First-principles data

rhombohedral AlGaAsSb [R3m, #160] was studied in GW (G0W0 from PBE), where its calculated band gap equals 1.11 eV.
monoclinic Hf3Si3N8 [C2, #5] was studied in PBE, where its electron effective mass equals 0.63 m_e.
cubic PbHfSrBaO6 [F-43m, #216] (on the lattice of BaSrHfTiO6) was studied in PBEsol (remark: doubtful), where its hole mass (harmonic mean over directions) equals 0.607 m_e.
WZ aluminium arsenide was studied in PBEsol, where its elastic Debye temperature equals 373.9 K. Experiment gives AlAs (cubic, F-43m) a Debye temperature of 417 K (300 K).
Within PET-OMAD-S (machine-learned potential), orthorhombic Pd3Al2 [Fmmm, #69] is found to have a volume of 14.1 Å³/atom.
Within rigid-ion Morse (force field), hexagonal Sc2Zn2O5 [P63/mmc, #194] (-2.25% biaxial strain in the (11-20) plane) is found to have an energy relative to the unstrained cell of 7.552 meV/atom and a mean in-plane stress, positive in tension of -4.311 GPa.
Within BLYP, tetragonal PdPt2Fe9 [P4/mmm, #123] (+4.5% biaxial strain in the (100) plane) is found to have a density of states within about 0.4 eV of the Fermi level of 0.952 states/eV per atom, a spin polarisation near the Fermi level of -61.67 % and a largest spin moment on one atom of 2.869 μB.
tetragonal Li2NaF3 [I4/mmm, #139] (-2% uniaxial strain along [001]) was studied in SevenNet-l3i5 (machine-learned potential), where its energy relative to the unstrained cell equals 1.171 meV/atom and its uniaxial stress, positive in tension equals -1.887 GPa.
Within PBE, tetragonal Co6NbTa [P4/mmm, #123] (at 16 GPa) is found to have a lattice constant a of 3.568 Å, a lattice constant c of 7.135 Å, a density of 11.47 g/cm³, a mean distance to the nearest neighbour of 2.520 Å, a shortest distance from Ta to its first shell of neighbours of 2.523 Å and a longest distance from Ta to its first shell of neighbours of 2.527 Å.
Within PBE, trigonal Ta2Hf3 [P3m1, #156] is found to have a density of states within about 0.2 eV of the Fermi level of 1.327 states/eV per atom.
tetragonal TiSnZr2O8 [I-42m, #121] was studied in HSE06, where its calculated band gap equals 3.64 eV.
Within PBEsol, rhombohedral Al2AsSb [R3m, #160] (-1.5% uniaxial strain along [0001]) is found to have a calculated band gap of 0.43 eV.
tetragonal Bi (elemental bismuth) [P4/nmm, #129] (at 0.5 GPa) was studied in PBEsol, where its density of states within about 0.2 eV of the Fermi level equals 0.556 states/eV per atom.
Within PBE, rhombohedral NbTaNa2O6 [R3, #146] (+1.5% uniaxial strain along [0001], other dimensions held) is found to have an energy relative to the unstrained cell of 1.646 meV/atom and a uniaxial stress, positive in tension of 2.813 GPa.
Within SevenNet-l3i5 (machine-learned potential), hexagonal TiSiC2 [P63mc, #186] (remark: without LO-TO splitting) is found to have a highest zone-center phonon of 790 cm-1.
Within rev-vdW-DF2, rhombohedral ReSTe [R3m, #160] (-1% biaxial strain in the (0001) plane) is found to have a density of states within about 0.2 eV of the Fermi level of 0.783 states/eV per atom and a mean Fermi velocity of 3.032 10⁵ m/s.